formula	space group	method	result
Ga$_{3}$Hf$_{2}$W	R$\bar{3}$m, rhombohedral	GGA-PBEsol	elastic constant C33 291.7 GPa; elastic constant C44 108.2 GPa; highest zone-centre vibration of the computed cell 325.3 cm⁻¹; Poisson's ratio (Hill average) 0.261; longitudinal speed of sound in a polycrystal 4.754 km/s; transverse speed of sound in a polycrystal 2.706 km/s
Co$_{2}$PdPtSi$_{2}$	P4mm, tetragonal	GGA-PBEsol	elastic constant C33 360.1 GPa; elastic constant C44 65.71 GPa; Poisson's ratio (Hill average) 0.358